polar orthorhombic (Pca21) HfO2 with Gd on 6.25% of the cation sites, Ce on 3.12% of the cation sites and compensating vacancies on 1.56% of the O sites, stress-free, one quasi-random Hf29Gd2CeO63 cell, uniform polarization reversal with the polar and spacer layers swapping roles by HSE06 on r2SCAN+rVV10 geometries (remark: another path to the same state is lower; 4f levels left out) => computed band gap (at the transition state) 3.72 eV
rs-AlN with 8.33 cation% Gd, cell and ions relaxed to zero stress, single Al44Gd4N48 SQS cell by HSE06 on r2SCAN+rVV10 geometries (remark: this method missed its lab check; 4f levels left out) => computed band gap (counting any defect levels) 3.83 eV
5-layer stack of BN in Ab Bc Ca Ac Ca stacking, stacking order: bottom → top, anions: uppercase by rev-vdW-DF2 (remark: not checked against measurements) => computed band gap 3.95 eV
wurtzite-structure GaN with 33.3% of its cation sites occupied by Er, cell and ions relaxed to zero stress, single Ga32Er16N48 SQS cell by DFT-PBEsol (remark: the same calculation in HSE06 missed its lab check; 4f levels left out) => computed band gap (counting any defect levels) 1.88 eV
Sc-doped antipolar orthorhombic Pbca HfO2 with 6.25% Sc on the cation sites and 1.56% charge-compensating O vacancies on the O sites, epitaxially strained to the (001) plane of the polar phase at -3% biaxial strain, in its own lowest-energy orientation, single Hf30Sc2O63 SQS by r2SCAN+rVV10 (remark: not checked against measurements) => computed band gap (counting any defect levels) 3.96 eV
monoclinic (P21/c) ZrO2 with N on 6.25% of the anion sites and compensating vacancies on 3.12% of the O sites, stress-free, Zr32O58N4 cell by r2SCAN+rVV10 (remark: not checked against measurements) => computed band gap (counting any defect levels) 3.45 eV
wurtzite GaN with Hf on 18.8% of the cation sites and compensating vacancies on 6.25% of the cation sites, stress-free, one quasi-random Ga36Hf9N48 cell, uniform polarization reversal through the layered hexagonal structure by HSE06 on r2SCAN+rVV10 geometries => computed band gap (at the transition state) 2.68 eV
Hf0.5Zr0.5O2 (polar orthorhombic, No. 29) doped with Ca and W on 6.25% and 6.25% of the cation sites respectively, cell and ions relaxed to zero stress, single Hf14Zr14Ca2W2O64 SQS cell by hybrid DFT (HSE06) (remark: not checked against measurements) => computed band gap (counting any defect levels) 4.15 eV
ZrO2:Ca (Pca2₁, 3.12% cation-site substitution, 1.56% of O sites vacant for charge balance), (001) epitaxial film, biaxial strain of -3%, alloy modelled by one Zr31CaO63 SQS, spatially uniform switching where the spacer layers turn polar and the polar layers turn into spacers by HSE06 on r2SCAN+rVV10 geometries => computed band gap (at the transition state) 5.20 eV
ZrO2 with the monoclinic P21/c structure and 6.25% cationic substitution by Si, cell and ions relaxed to zero stress, single Zr30Si2O64 SQS cell by hybrid DFT (HSE06) (remark: not checked against measurements) => computed band gap (counting any defect levels) 5.44 eV
Ti-doped layered hexagonal Zn0.67Mg0.33O with charge-compensating cation vacancies (Ti on 2.08%, vacancies on 2.08% of cation sites), layers held flat, cell and ions relaxed to zero stress, single Zn30Mg16TiO48 SQS cell by DFT-PBEsol (remark: the same calculation in HSE06 missed its lab check) => computed band gap (counting any defect levels) 1.38 eV
HfO2:Sr (Pca2₁, 3.12% cation-site substitution, 1.56% of O sites vacant for charge balance), uniform cation-plane-crossing switching path through Pbcm (oxygen crosses), (001) film, ε_biax = -1%, one quasirandom Hf31SrO63 cell by HSE06 on r2SCAN+rVV10 geometries => computed band gap (at the transition state) 4.96 eV
ZrO2 (polar orthorhombic, No. 29) doped with Sc and Nb on 12.5% and 12.5% of the cation sites respectively, no applied stress, one quasirandom Zr24Sc4Nb4O64 supercell, single-domain homogeneous reversal, Pbcm-mediated, O crossing from one side of the cation planes to the other by HSE06 on r2SCAN+rVV10 geometries => computed band gap (at the transition state) 4.56 eV
indium-doped zinc blende Al0.67Sc0.33N, 4.17 at.% on the cation sublattice, cell and ions relaxed to zero stress, single Al30Sc16In2N48 SQS cell by HSE06 on r2SCAN+rVV10 geometries (remark: this method missed its lab check) => computed band gap (counting any defect levels) 4.04 eV
5-layer stack of MoS2 in AbA CaC BcB CaC AbA stacking, stacking order: bottom → top, anions: uppercase by HSE06 on r2SCAN+rVV10 geometries (remark: not checked against measurements) => computed band gap 1.49 eV
ZrO2:Sc (Pca2₁, 6.25% cation-site substitution, 1.56% of O sites vacant for charge balance), epitaxially strained to the (001) plane of the polar phase at -1% biaxial strain, in its own lowest-energy orientation, single Zr30Sc2O63 SQS by HSE06 on r2SCAN+rVV10 geometries (remark: not checked against measurements) => computed band gap (counting any defect levels) 4.92 eV